DFT results

MS2 gives Sr3GeS (P3m1) (under biaxial strain of +3% in the (0001) plane) a computed bandgap of 0.5 eV.